Computed values

At the HSE level, PuErI6 (#148) (remark: 4f levels left out) shows a calculated band gap of 2.5 eV.

According to r²SCAN, Rh7B3 (#186) has an interband ε2 (0.5 eV) of 162, an interband ε2 (0.75 eV) of 92, an interband ε2 (1 eV) of 57, an interband ε2 (1.25 eV) of 44, an interband ε2 (1.5 eV) of 35 and an interband ε2 (2 eV) of 22.

According to r²SCAN, Pd7P (Aea2) has a resistivity times mean free path along worst axis of 32.8 ×10⁻¹⁶ Ω m².

According to r²SCAN, Ba2AgAu4Ge3 (P-4m2) has a formation energy of -0.5 eV per atom.